Simulation summary

silicon (Si), substitutional antimony neighboring nitrogen in an interstitial position (Sb_Si–N_i), spin state with total moment 0 μB for defect charge +2 and 1 μB for defect charge +1 | hybrid DFT (HSE06) (remark: other motions may carry the capture; such barriers missed their lab check, and real ones can be far lower) | Marcus barrier for electron capture in charge state +2 1.26 eV
LaOs2Si2 (I4/mmm, no. 139), (111)-oriented single crystal, current direction [1-10], completely diffuse boundary scattering at the surfaces | r2SCAN + a Boltzmann size-effect model (remark: not checked against measurements; its bulk resistivity comes from a calculation that missed its lab check) | ρ_film (5 nm, 295 K) 43.6 micro-ohm cm | ρ_film (10 nm, 295 K) 35.5 micro-ohm cm | ρ_film (20 nm, 295 K) 31.1 micro-ohm cm
amorphous In-Ga-Zn oxide (In:Ga:Zn = 2:1:1), In atom (bonded to 6 O at 2.04 to 2.58 Å), defect-free, quenched sample 5 | LAK on r2SCAN geometries (remark: such values missed their lab check, which had only other elements; a learned potential made the glass) | C_Q (e²qQ/h) of ¹¹⁵In -199 MHz
Hf(HN(CH3)2)Cp(NH) adsorbed on Hf/N-terminated HfN(100) | r2SCAN+rVV10//rev-vdW-DF2 (remark: the same calculation in rev-vdW-DF2 missed its lab check; the program warned about an electronic state) | E_f (vs. Hf(s), CH4(g), NH3(g), H2(g)) 4.88 eV
interstitial oxygen in amorphous indium gallium zinc oxide (In:Ga:Zn = 3:2:1), at a site where it rests at charge 0 as a peroxide ion, with O bonded to Ga at 1.91 Å, In at 2.16 Å, and O bonded to Zn at 1.98 Å, Ga at 2.01 Å, Fermi level at the conduction band minimum, against ½O2 | HISS (remark: a learned potential made the glass; not checked against measurements, and a related check on crystals missed; a single hole may be bound too weakly; one site in one model) | E_f (q = -1) 0.07 eV
wurtzite AlN co-doped with Zn (8.33% of cation sites) and Ti (8.33% of cation sites), cell and ions relaxed to zero stress, single Al40Zn4Ti4N48 SQS cell | r2SCAN+rVV10 (remark: not checked against measurements) | cell length a 3.137 Å | c-axis lattice constant 4.988 Å
the reaction MoN* → Mo* + N* on Mo/N-terminated β-Mo2N(001) | r2SCAN+rVV10//rev-vdW-DF2 (remark: this method puts whole depositions too far uphill) | ΔE_r (each adsorbed species calculated separately) 0.42 eV
Al-terminated NiAl(100) slab with P substituted at one Al site 2.9 Å below the surface | r2SCAN+rVV10 on rescaled rev-vdW-DF2 geometries (remark: the same calculation in rev-vdW-DF2 missed its lab check on pure metals; the clean slab may be magnetic) | formation energy of substitutional P at the Al site relative to PH3(g) − 3/2 H2(g) and Al(s) 1.27 eV
amorphous SiO2 surface bearing 4.1 OH groups per nm², inhibitor layer of 3-hexyne (bound by hexyne + H* → C6H11*), surface cell area 1.45 nm², 0.7 molecules nm⁻² | r2SCAN+rVV10 (remark: one patch of a glass that a learned potential made; the slab has a lower form; this layer may not form) | top of the occupied states of the slab on the absolute (vacuum) energy scale -6.20 eV | E_LUMO of the slab relative to E_vac -1.97 eV
4H-silicon carbide, carbon monovacancy (V_C), at a cubic (k) C lattice site, total spin moment 0 μB in the 0 charge state and 1 μB in the -1 charge state | hybrid DFT (HSE06) (remark: one charge is never the lowest (negative U); such energies were too low in their lab check) | vertical defect-to-conduction-band transition energy, initial charge -1 1.07 eV | classical (Franck-Condon) emission energy for radiative hole capture at charge -1 2.07 eV
TiN(111), with a full layer of O in the places of the next N, and H on one O in three, reaction O-H* + SiMe3(NMe2) → O-SiMe3* + HNMe2 (first ligand exchange), periodic surface cell, 0.93 nm² | r2SCAN+rVV10 | Si-O bond length of the newly formed bond in the product 1.70 Å
ditungsten nitride (W2N) (I4_1/amd, no. 141), random vacancies on the N sublattice, 3.1 defects per 100 lattice sites, i.e. 9% of the N sublattice | DFT (PBEsol) | theoretical density 17.9 g cm⁻³ | volumetric strain with respect to the ideal crystal with an equal number of sites (error bar of at least 0.5 percentage points) -1.0 %
gas-phase reaction B(tBu)Cl2 → BHCl2 + Me2C=CH2 | r2SCAN-D4//PBE0-D3(BJ) (remark: not checked against measurements) | ΔH(298 K) of reaction 117.9 kJ/mol
IGZO (InGaZnO4) (P2/m, no. 10), antisite zinc on the gallium sublattice (Zn_Ga), Ga and Zn ordered in rows, charge +1, spin 1, about Cs symmetry, nucleus: O with 2 Ga at 1.91 to 2.15 Å and 2 Zn at 1.97 to 2.01 Å, 2.61 Å from the atom with the most spin, mean of 2 alike | PBEsol on HSE06 geometries (remark: the sign means little, as η is near 1) | C_Q(¹⁷O) -2.21 MHz
dissociation of adsorbed MoO2Cl into MoOCl* and O* on Si-terminated Mo3Si(110) | harmonic transition-state theory on rev-vdW-DF2 (remark: this method missed its lab check on barriers; the barrier may be far too high, as the path may not begin at the reactant's lowest pose) | log10 k_fwd (s⁻¹) at 200 °C 4.6 | log10 k_fwd (s⁻¹) at 300 °C 6.1 | log10 k_fwd (s⁻¹) at 400 °C 7.1 | lg(k_rev/s⁻¹) at 300 °C, site-normalised, unit coverages 6.7
bare (0001) face of ruthenium, reaction [CH3S]* + Ru(EtCp)2 → EtCp* + [CH3S]Ru(EtCp) (Ru(EtCp)2 = bis(ethylcyclopentadienyl)ruthenium) at a full inhibitor layer of methanethiol (bound by MeSH → CH3S* + ½ H2; 6.3 per nm²), simulation cell cross-section 1.57 nm² | optB88-vdW//r2SCAN+rVV10 (remark: not checked against measurements) | reaction energy to the fully separated products, referenced to the separated reactants 3.51 eV
C (Fd-3m), W on C's site, neutral, 2 unpaired electrons | PBEsol (partly with r2SCAN force constants) + T-matrix (remark: not checked against measurements; leaves out scattering by the defect's spin or reorientation; from a small supercell, whose images affect the defect strongly) | frequency of resonant phonon scattering 4.1 THz
Si dangling bond (backed by three Si) near the interface of HfO2/SiO2 on Si(001) (model 2), depth 0.8 Å in the Si, upper (001) face against SiO2, interface 1 | hybrid DFT (HSE06) (remark: one site in one model) | integrated spin density in charge state 0 1 μB | minimum bond length at the Si atom (Si–Si bond), charge state 0 2.305 Å | q_IAO(Si), charge state 0 -0.04 e | Hirshfeld spin moment of the Si atom carrying the most spin, charge state 0 0.57 μB
elementary step WOF4(ads) + Si(ads) → WOF3(ads) + SiF(ads) on tetragonal WSi2(112) with Si termination | harmonic transition-state theory on r2SCAN+rVV10//rev-vdW-DF2 (remark: the same calculation in rev-vdW-DF2 missed its lab check on barriers) | log10 of the site-normalized forward rate constant in s⁻¹ at unit coverages, 200 °C 7.7 | log10 of the site-normalized forward rate constant in s⁻¹ at unit coverages, 300 °C 8.5 | log10 of the site-normalized forward rate constant in s⁻¹ at unit coverages, 400 °C 9.1
gas-phase dissociation Nb(NtBu)H2⁺ (rearranged) → Nb(NtBu)H + H⁺ | ωB97M-V//ωB97X-D3(BJ) (remark: not checked against measurements; a ground state's spin is unsure) | energy of dissociation at 0 K 9.60 eV
wurtzite AlN co-doped with Be (25% of cation sites) and Sn (25% of cation sites), stress-free, Al24Be12Sn12N48 SQS supercell, one configuration, monodomain | DFT-LDA (remark: not checked against measurements) | e33 piezoelectric coefficient 1.72 C m⁻² | e31 piezoelectric coefficient -0.66 C m⁻² | e15 piezoelectric coefficient -0.33 C m⁻² | piezoelectric stress constant e31,f of a clamped thin film -1.25 C m⁻²
breaking of the In-Sb bond in a cluster model of InSb, In(OH)2(H2O)-SbH2, on reaction with OH⁻ in the aqueous phase, with 3 extra water molecules treated explicitly, 1 mol L⁻¹ etchant, via hydrolysis | PBE0-D3(BJ)/SMD//B3LYP-D4 (remark: this method missed its lab check; the change with temperature is unreliable; the metal has fewer neighbors than in many solids, so may react far more easily than its film; the metal may hold too few waters; ωB97M-V's barriers on metals are below measured ones) | log10 of the reaction rate per bond in 1/s from the Eyring equation at 80 °C with 1 M etchant -6.4
aluminum (Al) (Fm-3m, no. 225), sheared along [11-2] on the (111) plane with hydrostatic pressure held at 8 GPa, remaining stresses relaxed, stress and strain referenced to the hydrostatically compressed crystal | DFT (r2SCAN) (remark: past the first instability in r2SCAN) | min. phonon freq. (17.5% shear strain, small-supercell q-points, excl. Γ acoustic modes, imaginary if < 0) -1.76 THz
B-doped zinc-blende AlN (2.08% of cations replaced), cell and ions relaxed to zero stress, single Al47BN48 SQS cell | r2SCAN+rVV10 (remark: the same calculation in HSE06 missed its lab check) | computed electronic band gap (counting any defect levels) 3.88 eV
gaseous SiMe(NH2), name: amido(methyl)silicon | binary-encounter-Bethe (BEB) theory on Hartree-Fock orbitals with an ωB97M-V threshold (remark: not checked against measurements) | total electron-impact ionization cross section at 70 eV 9.16 Å² | total electron-impact ionization cross section at 100 eV 8.70 Å² | total electron-impact ionization cross section at 200 eV 6.67 Å² | total electron-impact ionization cross section at 500 eV 3.81 Å² | total electron-impact ionization cross section at 1000 eV 2.29 Å²
Si0.5Ge0.5(100)-(2×1), one Cl per dimer atom, with 4.9 Cl per nm² then replaced by F, 1.23 nm^2 surface supercell | rev-vdW-DF2//r2SCAN+rVV10 (remark: a rebuilt layer, which a real surface needn't reach; one random arrangement of the alloy; r2SCAN+rVV10 missed its lab check on level shifts) | modification-induced vacuum level shift, measured against the potential deep inside the slab -0.13 eV
Ge (Fd-3m), in uniaxial strain normal to (100), lateral lattice held | RPBE | true stress σ at a tensile strain of 18% 11.7 GPa | true stress σ at a tensile strain of 21% 12.6 GPa | true stress σ at a tensile strain of 24% 13.3 GPa | true stress σ at a tensile strain of 27% 13.7 GPa | true stress σ at a tensile strain of 30% 13.7 GPa | true stress σ at a tensile strain of 33% 13.8 GPa
freestanding (011)-oriented ZrO2 thin film 8 cation layers thick, cut from the ferroelectric orthorhombic Pca2_1 phase, top and bottom surfaces each with 1 adsorbed H2O per 38 Å² cell, polar direction c | one-shot HSE06 on r2SCAN+rVV10 orbitals and geometries (remark: not checked against measurements; it may have no barrier to the lower form; sensitive to the arrangement of H; only metastable; the k-mesh can miss a band edge) | electron affinity χ of the positively poled surface, referenced to the bulk conduction band minimum 1.07 eV | bulk-based EA of the negatively polarized surface 2.99 eV
H_O in a stack of (001)-oriented m-HfO2 between (001)-oriented Ti3AlC electrodes, 1.6 Å from the outermost atomic plane of the electrode at interface 1, coordinated by 2 Hf and 1 Ti, 7.5×10¹³ cm⁻² | LAK (remark: one site in one model) | change in the electrode's Bader electron count caused by the defect -0.15 | Bader effective charge of the H atom (negative = electrons gained) -0.81 e
beta-Si3N4 (P63/m), C on Si's site next to P on Si's site, charge -3, atom: N with 1 P at 1.53 Å and 1 Si at 1.64 Å, 1.5 Å from the defect | HSE06 ΔSCF on r2SCAN geometries (remark: such values missed their lab check) | nitrogen 1s core-electron binding energy minus its value at the same site in the defect-free lattice -3.10 eV | N 1s XPS chemical shift vs. the mean of all nitrogen sites in the defect-free crystal -3.00 eV
Ga-substituted polar orthorhombic ZrO2 with Ga on 6.25% of cation sites and 1.56% of the O sites vacant to compensate it, (001) film, -1% biaxial strain, Zr30Ga2O63 SQS cell, single domain, axis 1 = long axis, axis 3 ∥ P (fluorite reference) | DFT-LDA (remark: not checked against measurements) | e33 piezoelectric coefficient -1.00 C m⁻² | e31 piezoelectric coefficient 0.12 C m⁻² | e32 piezoelectric coefficient -1.70 C m⁻² | e15 piezoelectric coefficient 0.06 C m⁻² | e24 piezoelectric coefficient 1.15 C m⁻²
Ca2Pt2Cd (Immm, no. 71), r²SCAN geometry, a < b < c setting | LAK | average carrier speed at the Fermi level 7.73 ×10⁵ m/s